DFT-PBEsol gives the band of the bend of GeH bonded to three Si (2 modes per cell) at the reacting site before the step I* + H* → HI(g) (at facing atoms of two dimer rows (Si-I and Ge-H)) on otherwise H-covered Si(001)-2×1 (2.4 nm² cell) a harmonic wavenumber (intensity-weighted mean) of 539 cm-1.
r²SCAN+rVV10 predicts that the band of the rock of CH2 bonded to C and N (mixed with the rock of CH3 bonded to C; rock of CH3 bonded to N; the higher in wavenumber of 2 such; one mode per cell) at the reacting site after the step N-H* + Hf(NEtMe)4 → N-Hf(NEtMe)3* + HNEtMe on α-cristobalite SiO2(101) with 4.9 NH2 per nm² (1.6 nm² cell) (remark: such values missed their lab check in r2SCAN+rVV10; one of several forms of this termination; the product may have lower forms) has a harmonic wavenumber of 1164 cm-1.
r²SCAN+rVV10 gives the band of the rock of CH3 bonded to N (the 3rd highest in wavenumber of 4 such; 4 modes per cell) at the reacting site after the step N-H* + HfCp(NMe2)3 → N-Hf(C5H5)(NMe2)2* + HNMe2 on (0001) surface of β-Si3N4 bearing 6.0 NH2 and 6.0 NH per square nanometer (1.5 nm² cell) (remark: such values missed their lab check in r2SCAN+rVV10; the product may have lower forms) a harmonic wavenumber (intensity-weighted mean) of 1073 cm-1 and a harmonic wavenumber with D in place of H of 829 cm-1.
PBEsol at r²SCAN's lattice gives Si on Hf's site next to W on Hf's site in monoclinic HfO2 in P21/c (charge +2, C1 symmetry, local vibrational mode: the 2nd highest of 2, mainly a stretch of O-Si) (remark: its lab check passed, but had no case like this) a harmonic wavenumber of 839 cm-1.